First-principles data

Calculations on a lithium atom occupying a gold lattice site (12-fold site) in MgAu₅Bi (#123) (1 in 20) with r2SCAN+SOC yield an electronic density of states near the Fermi level (within about 0.4 eV) of 0.340 states/eV per atom.
Calculations on Mg₈Ga₂SnPb (#139) with LDA yield an electronic density of states near the Fermi level (within about 0.4 eV) of 0.332 states/eV per atom and an E_mix (ref. Mg₄GaSn and Mg₄GaPb, both P4/mmm) of 0.177 meV per atom.
With BEEF-vdW, we obtain for W substituting for Mo in ScHfMo4 (F-43m) (1 in 16) an electronic density of states near the Fermi level (within about 0.4 eV) of 0.847 states/eV per atom.
Calculations on a neutral Al vacancy in ZrGaAl2 (I4/mmm) (36-atom cell) with HSE06 yield an electronic density of states near the Fermi level (within about 0.4 eV) of 0.300 states/eV per atom.
Calculations on Zr₄N₃ (#2) with HSEsol yield an electronic density of states near the Fermi level (within about 0.4 eV) of 0.298 states/eV per atom.
With r2SCAN+rVV10+SOC, we obtain for La₂NiCuGe₄ (#5) an electronic density of states near the Fermi level (within about 0.4 eV) of 0.334 states/eV per atom.
With LDA, we obtain for Cl substituting for Se in Ag3AsSe4 (P-43m) (1 in 16) an electronic density of states near the Fermi level (within about 0.4 eV) of 0.400 states/eV per atom.
Calculations on In₄N₂PSb (#1) with LDA yield an electronic density of states near the Fermi level (within about 0.4 eV) of 0.210 states/eV per atom.
Calculations on HfTa₂C₂ (#71) with HSE06 yield an electronic density of states near the Fermi level (within about 0.4 eV) of 0.249 states/eV per atom.
Calculations on a neutral Sn vacancy in Pt9InSn2 (P4/mmm) (24-atom cell) with rev-vdW-DF2 yield an electronic density of states near the Fermi level (within about 0.4 eV) of 0.660 states/eV per atom.
Calculations on O substituting for C in TiNb4C4 (I4/m) (1 in 16) with HSE06 yield an electronic density of states near the Fermi level (within about 0.4 eV) of 0.320 states/eV per atom.
Calculations on Sn₂AsTe (#166) with r2SCAN yield an electronic density of states near the Fermi level (within about 0.4 eV) of 0.441 states/eV per atom.
Calculations on a germanium atom occupying an indium lattice site in Rh₃In (#139) (1 in 8) with HSE06 yield an electronic density of states near the Fermi level (within about 0.4 eV) of 0.569 states/eV per atom.
With r2SCAN, we obtain for CaZn₃Ga (#42) an electronic density of states near the Fermi level (within about 0.4 eV) of 0.390 states/eV per atom.
Calculations on a neutral vanadium-on-germanium antisite defect (site 1 of 2) in V₁₂RuGe₃ (#47) (32-atom cell) with vdW-DF-C09 yield an electronic density of states near the Fermi level (within about 0.4 eV) of 0.968 states/eV per atom.
Calculations on a chromium atom occupying a silicon lattice site in BaSi₂ (#191) (1 in 24) with PBEsol yield an electronic density of states near the Fermi level (within about 0.4 eV) of 0.508 states/eV per atom, a spin polarization around the Fermi energy of -2.36 %, a total magnetization of the cell of 3.485 μB and a maximum site-projected spin moment of 3.266 μB.
Calculations on a neutral copper-on-aluminum antisite defect in YCu₃Al₂ (#191) (36-atom cell) with r2SCAN yield an electronic density of states near the Fermi level (within about 0.4 eV) of 0.434 states/eV per atom.
Calculations on a tungsten atom occupying a niobium lattice site (site 2 of 2) in PtTiNb₂S₈ (#156) (1 in 8) with r2SCAN yield an electronic density of states near the Fermi level (within about 0.4 eV) of 0.345 states/eV per atom.
Calculations on a niobium atom occupying a chromium lattice site in A15 Cr₃Si (1 in 24) with HSE06 yield an electronic density of states near the Fermi level (within about 0.4 eV) of 0.460 states/eV per atom.
With GAM, we obtain for a neutral palladium vacancy defect (site 2 of 5) in Hf₃Pd₁₂Ag (#123) (32-atom cell) an electronic density of states near the Fermi level (within about 0.4 eV) of 0.337 states/eV per atom.
With LDA, we obtain for a phosphorus atom occupying a sulfur lattice site in TiPtSTe₃ (#156) (1 in 4) an electronic density of states near the Fermi level (within about 0.4 eV) of 0.497 states/eV per atom, a total magnetization of the cell of 0.001 μB and a maximum site-projected spin moment of 0.002 μB.
With rVV10, we obtain for Ta4BiS7 (R-3m) (far pair) an electronic density of states near the Fermi level (within about 0.4 eV) of 0.532 states/eV per atom.
Calculations on a mercury atom occupying a gallium lattice site (5-fold site) in CaPt₄Ga₆ (#187) (1 in 18) with HSE06 yield an electronic density of states near the Fermi level (within about 0.4 eV) of 0.298 states/eV per atom.
Calculations on a neutral vanadium vacancy defect (14-fold site) in Ti₄V₉ (#166) (52-atom cell) with LDA yield an electronic density of states near the Fermi level (within about 0.4 eV) of 1.509 states/eV per atom.